diamond cubic Si, Ge–vacancy pair, at the global minimum of its migration energy profile by r²SCAN (remark: a rival form or path lies close; this method missed its lab check) -> lowest principal value of the force dipole tensor at defect charge q = 0 (positive when it dilates the crystal) -17.1 eV, intermediate eigenvalue of the elastic dipole tensor in charge state 0 (positive for lattice expansion) -16.9 eV, highest principal component of the elastic dipole tensor, P<sub>max</sub> (charge state 0, positive for expansion of the host) 1.8 eV
bare Ru(0001), reaction HfCp(OMe)3 → Hf(C5H5)(OMe)2* + OMe* (HfCp(OMe)3 = (cyclopentadienyl)trimethoxohafnium) at a full inhibitor layer of acetic acid (bound by AcOH → C2H3O2* + ½ H2; 7.6 per nm²), less one molecule per cell,, 1.57 nm² cell by r2SCAN+rVV10 (remark: an unconfirmed saddle; the inhibitors move aside, over an unknown barrier) -> TS bond length of the reacting Hf–O pair 3.02 Å, TS bond length of the reacting O–Ru pair 3.28 Å
porous organosilica glass (SiCOH) with Me/Si = 2/3 (simulation cell: Si<sub>27</sub>C<sub>18</sub>O<sub>45</sub>H<sub>54</sub>), reaction Si-O + NH3 → Si-NH2 + H-O of one molecule with one Si-O bond, site selected for a low-energy activated complex, Si–O distance 1.64 Å, first shell of 3 O and 1 C for the attacked Si and 2 Si for the leaving O, Si–O–Si = 131° by r2SCAN+rVV10 (remark: this method missed its lab check on reaction energies; the glass is a bond-switching model) -> reaction free energy ΔG (T = 25 °C, p = 1 bar for each gas) 0.82 eV, reaction free energy ΔG (T = 400 °C, p = 1 bar for each gas) 1.42 eV, reaction free energy ΔG (T = 900 °C, p = 1 bar for each gas) 2.18 eV
hydrogen interstitial defect in a-Ga-Zn-O, Ga/Zn = 1/5 by HISS (remark: a learned potential made the glass; not checked against measurements) -> between-sample standard deviation of the +1/-1 thermodynamic transition level, with each charge state at its energetically most favorable site and the -1 state restricted to the hydride 0.19 eV
baddeleyite-type HfO<sub>2</sub>, substitutional Ta on the Hf site, q = +1, defect density 1×10²⁰ cm⁻³, without phonon-carrier scattering, orientational average by PBEsol (partly with r2SCAN force constants) + T-matrix and Boltzmann transport (remark: the same calculation in r2SCAN missed its lab check on dopants that give free carriers; the defect's scattering is probably a little low; the change in the bonds probably reaches beyond the atoms calculated; the host's anharmonic force constants fit less well than usual) -> lattice thermal conductivity κ<sub>L</sub> at 300 K for a boundary mean free path of 20 nm 5.27 W/m·K, lattice thermal conductivity κ<sub>L</sub> at 300 K for a boundary mean free path of 100 nm 8.31 W/m·K, lattice thermal conductivity κ<sub>L</sub> at 300 K for a boundary mean free path of 1000 nm 11.5 W/m·K
gas-phase dissociation Ga(allyl)Me2⁺ → GaMe2⁺ + allyl by ωB97M-V//ωB97X-D3(BJ) (remark: not checked against measurements) -> reaction energy for dissociation at 0 K 0.91 eV
bulk SiGe (F-43m) in which 3.12% of the silicon sites are occupied by thallium (impurity density 7.3×10²⁰ cm⁻³), ordered alloy, periodic array of neutral dopants, at the undoped r2SCAN lattice, no spin-orbit coupling by HSE06 on r2SCAN geometries (remark: not checked against measurements) -> number of free holes per dopant atom 1, computed forbidden energy gap of the dopant-free host 1.091 eV
gas-phase reaction SiH3(OPh) → SiH2 + phenol by CCSD(T)//PBE0-D3(BJ) (remark: not checked against measurements) -> enthalpy of activation at 298 K (one step) 328.9 kJ/mol